Simulation summary

With DFT (r2SCAN), we obtain for intermetallic BaPt2Sn (Pmmn, no. 59) a number of 5p electrons per barium atom in filled states of 6.0, a DOS-weighted average of E − E_F over occupied Ba 5p states of -13.87 eV, a number of 5d electrons per platinum atom in filled states of 9.2, a DOS-weighted average of E − E_F over occupied Pt 5d states of -3.21 eV, a number of 5s electrons per tin atom in filled states of 1.5 and a DOS-weighted average of E − E_F over occupied Sn 5s states of -8.20 eV. Calculations on La6Ti2O5S8 (P21/m, no. 11) with DFT (r2SCAN) yield a number of 2p electrons per oxygen atom in filled states of 4.8, a mean energy of the filled oxygen 2p states measured from the valence band edge of -3.66 eV, a number of 3p electrons per sulfur atom in filled states of 4.6 and a mean energy of the filled sulfur 3p states measured from the valence band edge of -1.66 eV. With r2SCAN+rVV10, we obtain for Fr2LiEuBr6 (francium lithium europium bromide) (Fm-3m, no. 225) a number of 5d electrons per europium atom in filled states of 1.8, a number of 4f electrons per europium atom in filled states of 6.4, a mean energy of the filled europium 4f states measured from the valence band edge of -1.05 eV, a number of 4p electrons per bromine atom in filled states of 5.5 and a mean energy of the filled bromine 4p states measured from the valence band edge of -1.12 eV. Calculations on NiSiSb (P21/c, no. 14) with DFT (r2SCAN) yield a number of 5p electrons per antimony atom in filled states of 3.3 and a DOS-weighted average of E − E_F over occupied Sb 5p states of -3.70 eV. Calculations on Ca6CuAg5 (Cmmm) with DFT (r2SCAN) yield a number of 3d electrons per copper atom in filled states of 9.9, a DOS-weighted average of E − E_F over occupied Cu 3d states of -2.73 eV, a number of 4d electrons per silver atom in filled states of 9.9 and a DOS-weighted average of E − E_F over occupied Ag 4d states of -5.07 eV. Calculations on Y(SeO3)Br (Pnma, no. 62) with DFT (r2SCAN) yield a number of 2p electrons per oxygen atom in filled states of 4.9 and a mean energy of the filled oxygen 2p states measured from the valence band edge of -2.74 eV. With DFT (r2SCAN), we obtain for CoSbAs (P21/c, no. 14) a number of 4s electrons per arsenic atom in filled states of 1.7, a mean energy of the filled arsenic 4s states measured from the valence band edge of -11.26 eV, a number of 4p electrons per arsenic atom in filled states of 3.5 and a mean energy of the filled arsenic 4p states measured from the valence band edge of -3.69 eV. With DFT (r2SCAN), we obtain for LaPd7P2 (lanthanum palladium phosphide) (I4/mmm, no. 139) a number of 3p electrons per phosphorus atom in filled states of 3.5 and a DOS-weighted average of E − E_F over occupied P 3p states of -5.25 eV. With DFT (r2SCAN), we obtain for FeCoP (iron cobalt phosphide) (Pnma, no. 62) a number of 3d electrons per iron atom in filled states of 6.8, a DOS-weighted average of E − E_F over occupied Fe 3d states of -2.55 eV, a number of 3d electrons per cobalt atom in filled states of 8.0, a DOS-weighted average of E − E_F over occupied Co 3d states of -2.45 eV, a number of 3p electrons per phosphorus atom in filled states of 3.7 and a DOS-weighted average of E − E_F over occupied P 3p states of -5.89 eV. With DFT (r2SCAN), we obtain for Li2TlRhF6 (lithium thallium rhodium fluoride) (C2/c, no. 15) a number of 6s electrons per thallium atom in filled states of 1.8, a mean energy of the filled thallium 6s states measured from the valence band edge of -3.28 eV, a number of 6p electrons per thallium atom in filled states of 0.4, a mean energy of the filled thallium 6p states measured from the valence band edge of -4.18 eV, a number of 4d electrons per rhodium atom in filled states of 7.1 and a mean energy of the filled rhodium 4d states measured from the valence band edge of -1.87 eV. With r2SCAN+U, we obtain for Li2Cr3WO8 (lithium chromium tungsten oxide) (Cc, no. 9) a number of 3d electrons per chromium atom in filled states of 4.1, a mean energy of the filled chromium 3d states measured from the valence band edge of -2.93 eV, a number of 5d electrons per tungsten atom in filled states of 3.2, a mean energy of the filled tungsten 5d states measured from the valence band edge of -5.24 eV, a number of 2p electrons per oxygen atom in filled states of 5.0 and a mean energy of the filled oxygen 2p states measured from the valence band edge of -4.43 eV. With DFT (r2SCAN), we obtain for V2GaN (vanadium gallium nitride) (R-3m, no. 166) a number of 3d electrons per vanadium atom in filled states of 3.7, a DOS-weighted average of E − E_F over occupied V 3d states of -2.51 eV, a number of 4s electrons per gallium atom in filled states of 1.2, a DOS-weighted average of E − E_F over occupied Ga 4s states of -6.63 eV, a number of 4p electrons per gallium atom in filled states of 2.3 and a DOS-weighted average of E − E_F over occupied Ga 4p states of -3.49 eV. With DFT (r2SCAN), we obtain for Np2AsH2Se (P-3m1) a number of 6d electrons per neptunium atom in filled states of 2.3, a number of 5f electrons per neptunium atom in filled states of 4.1, a DOS-weighted average of E − E_F over occupied Np 5f states of -0.70 eV, a number of 4s electrons per arsenic atom in filled states of 1.4, a DOS-weighted average of E − E_F over occupied As 4s states of -10.11 eV and a number of 4p electrons per arsenic atom in filled states of 3.5. With r2SCAN+rVV10, we obtain for RbKNa2Te2 (P4mm) a number of 4p electrons per rubidium atom in filled states of 6.0, a mean energy of the filled rubidium 4p states measured from the valence band edge of -10.84 eV, a number of 3p electrons per potassium atom in filled states of 6.0, a mean energy of the filled potassium 3p states measured from the valence band edge of -13.84 eV, a number of 5s electrons per tellurium atom in filled states of 1.8 and a mean energy of the filled tellurium 5s states measured from the valence band edge of -9.11 eV. With DFT (r2SCAN), we obtain for HfCuAl5 (P4/mmm) a number of 5d electrons per hafnium atom in filled states of 3.5, a DOS-weighted average of E − E_F over occupied Hf 5d states of -3.00 eV, a number of 3d electrons per copper atom in filled states of 9.7, a DOS-weighted average of E − E_F over occupied Cu 3d states of -4.91 eV, a number of 3p electrons per aluminum atom in filled states of 2.2 and a DOS-weighted average of E − E_F over occupied Al 3p states of -4.23 eV. With DFT (r2SCAN), we obtain for intermetallic Y4AuGa12 (Im-3m, no. 229) a number of 4d electrons per yttrium atom in filled states of 2.3, a DOS-weighted average of E − E_F over occupied Y 4d states of -2.83 eV, a number of 5d electrons per gold atom in filled states of 9.5, a DOS-weighted average of E − E_F over occupied Au 5d states of -5.79 eV, a number of 4s electrons per gallium atom in filled states of 1.1 and a DOS-weighted average of E − E_F over occupied Ga 4s states of -6.54 eV. With DFT (r2SCAN), we obtain for Al2SnO4F2 (Pnma, no. 62) a number of 2p electrons per oxygen atom in filled states of 5.1, a mean energy of the filled oxygen 2p states measured from the valence band edge of -2.24 eV, a number of 2p electrons per fluorine atom in filled states of 5.7 and a mean energy of the filled fluorine 2p states measured from the valence band edge of -3.75 eV. With DFT (r2SCAN), we obtain for intermetallic LaY4Al5 (P4/mmm, no. 123) a number of 5d electrons per lanthanum atom in filled states of 2.3, a DOS-weighted average of E − E_F over occupied La 5d states of -1.96 eV, a number of 4f electrons per lanthanum atom in filled states of 0.2, a DOS-weighted average of E − E_F over occupied La 4f states of -1.11 eV, a number of 4d electrons per yttrium atom in filled states of 2.2 and a DOS-weighted average of E − E_F over occupied Y 4d states of -2.14 eV. With r2SCAN+rVV10, we obtain for Ba5GeO4Br6 (C2/c) a number of 5p electrons per barium atom in filled states of 6.0, a mean energy of the filled barium 5p states measured from the valence band edge of -10.76 eV, a number of 4s electrons per germanium atom in filled states of 0.5, a mean energy of the filled germanium 4s states measured from the valence band edge of -5.68 eV, a number of 4p electrons per germanium atom in filled states of 1.0 and a mean energy of the filled germanium 4p states measured from the valence band edge of -2.94 eV. Calculations on LaRhN (lanthanum rhodium nitride) (P42/mmc, no. 131) with DFT (r2SCAN) yield a number of 2p electrons per nitrogen atom in filled states of 3.9 and a DOS-weighted average of E − E_F over occupied N 2p states of -4.67 eV. With DFT (r2SCAN), we obtain for intermetallic Ca5Pd4Zn (P4/mmm, no. 123) a number of 4d electrons per palladium atom in filled states of 9.7, a DOS-weighted average of E − E_F over occupied Pd 4d states of -2.70 eV, a number of 3d electrons per zinc atom in filled states of 10 and a DOS-weighted average of E − E_F over occupied Zn 3d states of -7.36 eV. Calculations on Pt7Sb (platinum antimonide) (Fm-3m, no. 225) with DFT (r2SCAN) yield a number of 5d electrons per platinum atom in filled states of 9.0, a DOS-weighted average of E − E_F over occupied Pt 5d states of -3.38 eV, a number of 5s electrons per antimony atom in filled states of 1.7, a DOS-weighted average of E − E_F over occupied Sb 5s states of -10.33 eV, a number of 5p electrons per antimony atom in filled states of 2.9 and a DOS-weighted average of E − E_F over occupied Sb 5p states of -6.25 eV. Calculations on intermetallic TaWIr2 (Pmma, no. 51) with DFT (r2SCAN) yield a number of 5d electrons per tantalum atom in filled states of 3.9, a DOS-weighted average of E − E_F over occupied Ta 5d states of -3.13 eV, a number of 5d electrons per tungsten atom in filled states of 4.9, a DOS-weighted average of E − E_F over occupied W 5d states of -3.18 eV, a number of 5d electrons per iridium atom in filled states of 7.9 and a DOS-weighted average of E − E_F over occupied Ir 5d states of -3.56 eV. Calculations on Ba3Fe2ZrO8 (barium iron zirconium oxide) (P-3m1, no. 164) with r2SCAN+U yield a number of 5p electrons per barium atom in filled states of 5.9, a mean energy of the filled barium 5p states measured from the valence band edge of -11.06 eV, a number of 3d electrons per iron atom in filled states of 5.8, a mean energy of the filled iron 3d states measured from the valence band edge of -4.77 eV, a number of 4d electrons per zirconium atom in filled states of 1.9 and a mean energy of the filled zirconium 4d states measured from the valence band edge of -3.31 eV.